First-principles data

With HSE06 hybrid DFT, we obtain for Y2Sc2InN5 (space group C2) a mean distance from Y to its 6 nearest neighbours of 2.374 Å.
With SOGGA, we obtain for the (100) surface of Sc5AsTe5 (space group C2/m) (18.1 Å film) a work function of 3.9 eV.
With r2SCAN+D3(BJ), we obtain for a neutral native K interstitial in KCaAs (space group P4/nmm) (relative to the pure elements, supercell of 24 atoms) (remark: doubtful: it includes the strain energy of another functional's geometry) a formation energy of 1.2 eV.
With r2SCAN meta-GGA, we obtain for the (100) surface of YCoRuGe2 (space group I-4m2) (6.1 Å film) (remark: doubtful: it includes the strain energy of another functional's geometry) a surface energy of 2.0 J/m².
Calculations on a Sr2IrO3(100) slab (space group Immm) (5.5 Å thin film) with vdW-DF-cx yield a density of states within about 0.2 eV of the Fermi level of 0.599 states/eV per atom.
With r2SCAN+D3(BJ), we obtain for a neutral native F interstitial in ZrP2O6F2 (space group P-3) (relative to the pure elements, supercell of 33 atoms) a formation energy of 0.2 eV.
With MACE-MPA-0 (machine-learned potential), we obtain for the (10-10) surface of Ti3Ir2Zn3 (space group P-62m) (6.0 Å film) a surface energy of 2.1 J/m².
Calculations on a TaMoN2(10-10) slab (space group P-3m1) (12.4 Å thin film) with HSE06 hybrid DFT yield a density of states within about 0.2 eV of the Fermi level of 0.289 states/eV per atom.
Calculations on ZrTiZnGa (space group I-4m2) with GGA-PBEsol yield a formation energy of -0.4 eV per atom.
With SCAN+rVV10, we obtain for Ga2TeSe (space group P2/m) a volume of 28 Å³ per atom.
With r2SCAN+SOC, we obtain for a neutral In-on-Al antisite in Ag6InAl (space group R-3) (32-atom cell, from the pure elements) a formation energy of -0.2 eV.
With SCAN, we obtain for a neutral H interstitial defect in HfSnO4 (space group P-421m) (relative to the pure elements, supercell of 24 atoms) (remark: doubtful: it includes the strain energy of another functional's geometry) a formation energy of 1.7 eV.
Calculations on Zn3Sn2SiO9 (space group C2) with r2SCAN meta-GGA yield a formation energy of -1.8 eV per atom.
Calculations on Se on the O site in Ra2YOsO6 (space group Fm-3m) (1/18 substitution) with HSE06 hybrid DFT (remark: not the ground state) yield a computed widest gap near the Fermi level of 1.459 eV, a computed gap between filled and empty levels of 1.459 eV, a net spin moment of the cell of 8.997 μB and a largest spin moment on one atom of 2.192 μB.
With GGA-PBEsol, we obtain for a neutral Mn antisite on the W site in WMnFeAl (space group F-43m) (calculated in a cell of 32 atoms) a density of states within about 0.4 eV of the Fermi level of 0.662 states/eV per atom, a spin polarisation near the Fermi level of 11.11 %, a net spin moment of the cell of 1.7 μB and a largest spin moment on one atom of 2.346 μB.
With HSE06 hybrid DFT, we obtain for a neutral Ru monovacancy in Ru2GaP (space group P4/mmm) (calculated in a cell of 32 atoms) (remark: doubtful: the average over energy may be far from the value at the Fermi level itself, and can even change the other way) a density of states within about 0.4 eV of the Fermi level of 0.218 states/eV per atom.